DFT results

Crystal; Symmetry; Functional; Remark; Result
YZr2In; Cmcm; r2SCAN; -; "elastic constant (C44) 41.7 GPa; elastic constant (C55) 63.7 GPa; elastic constant (C66) 33.0 GPa"
C₂H₈Br₃CuNO; P1̄; r²SCAN+rVV10; -; "elastic constant (C24) 3.7 GPa; elastic constant (C25) 0.7 GPa; elastic constant (C26) -1.6 GPa; elastic constant (C34) -0.9 GPa; elastic constant (C35) 0.5 GPa; elastic constant (C36) -3.0 GPa"
LaPtZnAl₂; P4/nmm; r2SCAN; -; "elastic constant (C11) 151 GPa; elastic constant (C12) 54.1 GPa; elastic constant (C13) 80.6 GPa; elastic constant (C33) 145 GPa; elastic constant (C44) 47.0 GPa; elastic constant (C66) 25.5 GPa"
Cs₄HfSe₄; I4̄2m; r²SCAN+rVV10; -; "elastic constant (C11) 27.6 GPa; elastic constant (C12) 11.9 GPa; elastic constant (C13) 10.3 GPa; elastic constant (C33) 40.4 GPa; elastic constant (C44) 1.7 GPa; elastic constant (C66) 8.7 GPa"
Cu3SiSeS3; Cm; r2SCAN; -; elastic constant (C46) -0.2 GPa
Pd₂AuF₈; C2/m; r2SCAN; -; elastic constant (C46) 0.9 GPa
Fe(AsF3)2(AsF6)2; P21/c; r²SCAN+U+rVV10; -; elastic constant (C46) 0.4 GPa
SrAu₃Al₄; P4/mmm; r2SCAN; -; "elastic constant (C11) 147 GPa; elastic constant (C12) 45.6 GPa; elastic constant (C13) 73.7 GPa; elastic constant (C33) 132 GPa; elastic constant (C44) 41.5 GPa; elastic constant (C66) 28.1 GPa"
CuNi2(PO4)2; P-1; r²SCAN+U; -; "elastic constant (C45) -5.4 GPa; elastic constant (C46) 6.6 GPa; elastic constant (C56) -1.4 GPa"
scheelite-type LuVO4; I41/a; r2SCAN; -; "elastic constant (C11) 282 GPa; elastic constant (C12) 135 GPa; elastic constant (C13) 108 GPa; elastic constant (C33) 236 GPa; elastic constant (C44) 61.9 GPa; elastic constant (C66) 74.8 GPa"
TiTa₃Ga₂C₂; P3m1; r2SCAN; -; "elastic constant (C11) 347 GPa; elastic constant (C12) 113 GPa; elastic constant (C13) 133 GPa; elastic constant (C33) 317 GPa; elastic constant (C44) 143 GPa; elastic constant (C14) 3.6 GPa"
TiWCo₄; F4̄3m; r2SCAN; -; "elastic constant (C11) 308 GPa; elastic constant (C12) 183 GPa; elastic constant (C44) 133 GPa"
MgMnSc₂O₆; R3̄; r²SCAN+U; -; "elastic constant (C11) 315 GPa; elastic constant (C12) 124 GPa; elastic constant (C13) 59.9 GPa; elastic constant (C33) 220 GPa; elastic constant (C44) 79.8 GPa; elastic constant (C14) 7.0 GPa"
La₂Cu₅Al₅; Pmmm; r2SCAN; -; "elastic constant (C44) 51.3 GPa; elastic constant (C55) 78.3 GPa; elastic constant (C66) 73.0 GPa"
Ta₆O₁₃; C2/m; r2SCAN; -; elastic constant (C46) 3.8 GPa
CaNbO₄; P1̄; r2SCAN; -; "elastic constant (C44) 37.0 GPa; elastic constant (C55) 35.1 GPa; elastic constant (C66) 51.0 GPa; elastic constant (C14) 0.6 GPa; elastic constant (C15) 14.5 GPa; elastic constant (C16) -15.7 GPa"
Ca₂HfS₄; Cmmm; r2SCAN; -; "elastic constant (C44) 30.2 GPa; elastic constant (C55) 38.6 GPa; elastic constant (C66) 28.7 GPa"
Sr₂Ga; C2/m; r²SCAN+rVV10; -; elastic constant (C46) -3.0 GPa
CaTa₂O₃(PO₄)₂; C2/c; r2SCAN; -; "elastic constant (C11) 281 GPa; elastic constant (C12) 55.7 GPa; elastic constant (C13) 65.0 GPa; elastic constant (C22) 147 GPa; elastic constant (C23) 46.4 GPa; elastic constant (C33) 171 GPa"
BaGe₅; Imma; r2SCAN; elastically unstable; "elastic constant (C44) 17.4 GPa; elastic constant (C55) -2.2 GPa; elastic constant (C66) 35.3 GPa"
Mn₅Ir; Amm2; r2SCAN; -; "elastic constant (C44) 63.2 GPa; elastic constant (C55) 35.5 GPa; elastic constant (C66) 56.6 GPa"
C₁₄H₉ClN₂O₂S; P1̄; r²SCAN+rVV10; -; "elastic constant (C24) 1.6 GPa; elastic constant (C25) -1.2 GPa; elastic constant (C26) 0.0 GPa; elastic constant (C34) -7.7 GPa; elastic constant (C35) -4.3 GPa; elastic constant (C36) 2.2 GPa"
Ba₂Mg₃Au₂; C2/m; r2SCAN; -; elastic constant (C46) 2.2 GPa
VTc; Pm-3m; r2SCAN; -; "elastic constant (C11) 531 GPa; elastic constant (C12) 145 GPa; elastic constant (C44) 108 GPa"
SrFeP₂O₇; P2₁/c; r²SCAN+U; -; elastic constant (C46) 8.2 GPa
Ca2ZnAs2; Cmc21; r2SCAN; -; "elastic constant (C11) 127 GPa; elastic constant (C12) 35.3 GPa; elastic constant (C13) 30.3 GPa; elastic constant (C22) 91.3 GPa; elastic constant (C23) 35.0 GPa; elastic constant (C33) 65.4 GPa"
BaErCuS₃; Cmcm; r2SCAN; -; "elastic constant (C11) 130 GPa; elastic constant (C12) 39.6 GPa; elastic constant (C13) 24.5 GPa; elastic constant (C22) 92.0 GPa; elastic constant (C23) 34.6 GPa; elastic constant (C33) 130 GPa"
Ti₃Nb₃Pt₂; R32; r2SCAN; -; "elastic constant (C11) 321 GPa; elastic constant (C12) 128 GPa; elastic constant (C13) 143 GPa; elastic constant (C33) 308 GPa; elastic constant (C44) 113 GPa; elastic constant (C14) 22.9 GPa"
CaLaSi₃; Cmcm; r2SCAN; -; "elastic constant (C11) 127 GPa; elastic constant (C12) 38.7 GPa; elastic constant (C13) 45.7 GPa; elastic constant (C22) 134 GPa; elastic constant (C23) 48.1 GPa; elastic constant (C33) 133 GPa"
MnGa; R3̄m; r2SCAN; -; "elastic constant (C11) 162 GPa; elastic constant (C12) 46.6 GPa; elastic constant (C13) 46.2 GPa; elastic constant (C33) 143 GPa; elastic constant (C44) 54.7 GPa; elastic constant (C14) -4.5 GPa"
C₁₂HNF₁₀; C2; r²SCAN+rVV10; -; "elastic constant (C11) 48.5 GPa; elastic constant (C12) 4.8 GPa; elastic constant (C13) 12.4 GPa; elastic constant (C22) 31.6 GPa; elastic constant (C23) 14.4 GPa; elastic constant (C33) 21.6 GPa"
Sc₂Zr; C2/m; r2SCAN; -; "elastic constant (C44) 39.0 GPa; elastic constant (C55) 40.0 GPa; elastic constant (C66) 38.4 GPa; elastic constant (C15) 1.1 GPa; elastic constant (C25) 3.9 GPa; elastic constant (C35) 1.8 GPa"